PBE, from the Fermi surface gives Ti3PtN [#140] a mean plasma frequency of 2.39 eV.
r2SCAN+rVV10 predicts that PbSe6Br2 [#12] has a lowest optical vibration of 22 cm⁻¹ and a highest vibration at Γ, with the longitudinal shift of 257 cm⁻¹.
Boltzmann equation in PET-MAD, on a structure that the potential relaxed and DFT didn't gives Ba3SnS [#62] (temperature: 300) a share of the lattice thermal conductivity that is tunnelling between modes at 300 K by the Boltzmann equation in a learned potential of 24 %, a share of the heat-carrying phonons' scattering that is by four-phonon collisions at 300 K by the Boltzmann equation in a learned potential of 13 % and a free path beyond which half of the heat is carried at 300 K by the Boltzmann equation in a learned potential of 4.3 nm.
r2SCAN+rVV10 predicts that LiPb [#166] has a magnetic moment of 0.00 μB per atom.